When I substituting for Te in SnSTe (I41md) (1 in 8) is calculated with PBEsol+D3(BJ), the electronic DOS in a window of about ±0.4 eV centered on the Fermi energy is 0.329 states/eV per atom.
We ran r2SCAN+D3(BJ) on a two-dimensional (2D) nanosheet of NbSeTe (R3m) (1 layer) and found that its average nearest-neighbour interatomic distance is 2.667 Å, its thickness between the outermost atoms is 3.469 Å and its a-axis length is 3.583 Å.
We ran r2SCAN on Cr substituting for W in a sheet of WMo2S6 (1 in 4) and found that its valence band maximum below the vacuum level is 6.06 eV.
When a (10-10)-cut slab of HfNbCSn (about 8 Å thick) is calculated with optB86b-vdW, the electronic DOS in a window of about ±0.2 eV centered on the Fermi energy is 0.722 states/eV per atom.
When the (111) surface of Ti3Ga (Pm-3m) (13.7 Å film) is calculated with HISS, the work function is 4.32 eV.
We ran PBEsol on neutral Al on the In site (Al_In) in InAl3N4 (Amm2) (32-atom cell) and found that its computed largest E_g near the Fermi energy is 2.239 eV and its computed HOMO-LUMO gap is 2.239 eV.
When the (010) surface plane of RaAg2SnS4 (I222) (10.8 Å film) is calculated with SCAN+rVV10 (remark: doubtful: it includes the strain energy of another functional's geometry), the E_surf is 0.40 J/m².
When the (100) surface plane of IrAu2Zn5 (I4/mmm) (8.0 Å film) is calculated with HSE06, the computed VBM–CBM gap is 0.00 eV.